When Zn2SiO5 (space group Imm2) is calculated with r2SCAN+SOC, the r²SCAN energy gap with spin-orbit interaction is 2.91 eV.

When monoclinic Ba2AgGe (space group P21/m) is calculated with r2SCAN, the maximum ρλ over the transport axes is 62.7 ×10⁻¹⁶ Ω m².

When orthorhombic Sc6Ni2Sb (space group Immm) is calculated with r2SCAN, the maximum ρλ over the transport axes is 48.1 ×10⁻¹⁶ Ω m² and the spin polarization of the current is 23 %.

We ran HSE06 on MgFeCrO4 (space group P4122) and found that its theoretical minimum direct energy gap is 3.25 eV.

We ran HSE06 on monoclinic KZnBr3·2H2O (space group P21/c) and found that its theoretical band-gap energy is 5.1 eV.

When PuSI (space group Pmmn) is calculated with r2SCAN+rVV10, the abs(C_Q) for I is 149 MHz and the highest ν_NQR(I) is 44.3 MHz.

When La8Ru2Ir3 (space group C2/m) is calculated with r2SCAN, the plasma energy is 2.08 eV, the root-mean-square Fermi velocity is 3.11 ×10⁵ m/s, the interconnect figure of merit ρλ is 37.9 ×10⁻¹⁶ Ω m², the lowest plasma frequency ω_p is 1.88 eV, the largest principal plasma frequency is 2.27 eV and the ρλ product along the best axis is 32.8 ×10⁻¹⁶ Ω m².

When tetragonal Sr2ZnIrO6 (space group I4/m) is calculated with HSE06, the theoretical band-gap energy is 1.7 eV.

When orthorhombic TiNiAs (space group Pnma) is calculated with r2SCAN, the ε′(633 nm) is 5.2 and the absorptive part ε_2 of the complex permittivity for 633 nm light is 23.

When tetragonal CuAg2Au (space group P4/nmm) is calculated with r2SCAN, the first-neighbor distance r(Cu–Au) is 2.65 Å, the first-neighbor distance r(Cu–Ag) is 2.68 Å and the first-neighbor distance r(Ag–Ag) is 2.89 Å.

When monoclinic Ba2UNpS6 (space group P21/c) is calculated with r2SCAN+rVV10, the barium electric field gradient (V_zz) is -4.45 ×10²¹ V/m², the asymmetry parameter η of the Ba EFG tensor is 0.25, the abs(C_Q) for Ba is 25.4 MHz and the highest ν_NQR(Ba) is 12.8 MHz.

We ran r2SCAN on tetragonal PdPt12In3 (space group P4/mmm) and found that its theoretical band-gap energy is 0.0 eV.

When orthorhombic BaCo2O4 (space group Pmmn) is calculated with r2SCAN+U, the second-order elastic constant C11 is 278 GPa, the second-order elastic constant C12 is 67.8 GPa, the second-order elastic constant C13 is 93.9 GPa, the second-order elastic constant C22 is 302 GPa, the second-order elastic constant C23 is 76.2 GPa and the second-order elastic constant C33 is 287 GPa.

We ran r2SCAN on monoclinic V10Fe (space group C2/m) and found that its magnetic polarization J is 0.13 T and its spin polarization at E_F is 1 %.

We ran r2SCAN on monoclinic Hg2SnF8 (space group C2/m) and found that its mean atomic volume is 14 Å^3/atom.

We ran r2SCAN+U on cubic Cu3ZnFe4O12 (space group Im-3) and found that its abs(C_Q) for O is 6.12 MHz and its highest ν_NQR(O) is 1.79 MHz.

We ran r2SCAN+rVV10 on triclinic C14H8Cl2 (space group P-1) and found that its m* of holes at 27° from the normal to (100) is 2.3 m_0, its hole mass along an axis tilted 5° from [1−10] is 4.1 m_0 and its effective mass of holes at 4° to the ab-plane normal is 14 m_0.

When monoclinic Cu2O(SO4) (space group C2/m) is calculated with r2SCAN (remark: elastically unstable), the crystal density is 4.17 g/cm^3. As measured, it has a density of 4.16 g/cm³ (dolerophanite, single crystal, calculated from X-ray cell).

We ran r2SCAN+U on monoclinic CoMnSeO6 (space group C2/c) and found that its cobalt electric field gradient (V_zz) is -1.85 ×10²¹ V/m², its asymmetry parameter η of the Co EFG tensor is 0.41, its abs(C_Q) for Co is 18.7 MHz, its highest ν_NQR(Co) is 3.95 MHz, its manganese electric field gradient (V_zz) is -4.56 ×10²¹ V/m² and its asymmetry parameter η of the Mn EFG tensor is 0.33.

We ran r2SCAN on monoclinic Ti3W (space group P21/m) and found that its ε_2 at 0.5 eV excluding the intraband (Drude) term is 96, its ε_2 at 0.75 eV excluding the intraband (Drude) term is 56, its ε_2 at 1 eV excluding the intraband (Drude) term is 38, its ε_2 at 1.25 eV excluding the intraband (Drude) term is 27, its ε_2 at 1.5 eV excluding the intraband (Drude) term is 25 and its ε_2 at 2 eV excluding the intraband (Drude) term is 20.

We ran r2SCAN on orthorhombic La4CoCu3 (space group Pmm2) and found that its plasma energy is 2.52 eV, its root-mean-square Fermi velocity is 2.70 ×10⁵ m/s, its interconnect figure of merit ρλ is 23.0 ×10⁻¹⁶ Ω m², its lowest plasma frequency ω_p is 2.22 eV, its largest principal plasma frequency is 2.74 eV and its ρλ product along the best axis is 19.8 ×10⁻¹⁶ Ω m².

When the 119Sn Mössbauer resonance in orthorhombic Gd3Cu4Sn4 (space group Immm) is calculated with r2SCAN, the average Mössbauer isomer shift (IS) referenced to CaSnO3 or SnO2 is 1.70 mm/s.

When tetragonal Ca2ScPd2 (space group P4/mbm) is calculated with r2SCAN, the shear modulus is 24.8 GPa, the Young's modulus of elasticity is 65.6 GPa, the Poisson ratio is 0.32, the crystal density is 4.83 g/cm^3, the B is 61.3 GPa and the A^U is 0.33.

We ran r2SCAN+rVV10 on the 193Ir Mössbauer spectrum of Y6IrSb2 (space group P-62m) and found that its Ir isomer shift relative to Ir metal is 2.13 mm/s.

When C26H22N4O6 (space group P-1) is calculated with r2SCAN+rVV10, the bulk modulus divided by modulus of rigidity is 2.91, the longitudinal sound velocity is 4.04 km/s, the transverse speed of sound is 1.96 km/s, the average speed of sound is 2.20 km/s, the Debye temp. is 315 K and the minimum lattice thermal conductivity κ_min is 1.0 W/(m K).

We ran r2SCAN on Sc4RhPt2Ag (space group R-3m) and found that its DOS at the Fermi level is 0.49 per eV per atom.

We ran r2SCAN on TaCrZn (space group R-3m) and found that its magnetic polarization J is 0.12 T and its spin polarization at E_F is -25 %.

We ran r2SCAN on cubic Mo6PtGa (space group Pm-3) and found that its theoretical band-gap energy is 0.0 eV.

When tetragonal YRhIn5 (space group P4/mmm) is calculated with r2SCAN, the mean atomic volume is 23 Å^3/atom.

We ran r2SCAN on tetragonal La2Cd2SbPO2 (space group P4mm) and found that its average La Bader charge is 2.03 e, its average Cd Bader charge is 0.39 e, its average Sb Bader charge is -0.94 e, its average P Bader charge is -1.17 e and its average O Bader charge is -1.36 e.

We ran r2SCAN on orthorhombic MgRh2Ga5 (space group Immm) and found that its B_0 is 93 GPa.

We ran r2SCAN on tetragonal ScHfRu2 (space group P4/mmm) and found that its DOS at the Fermi level is 0.41 per eV per atom.